Ba(BF4)2 (C2/m) | r2SCAN | centroid of the occupied Ba p-projected density of states: -8.41 eV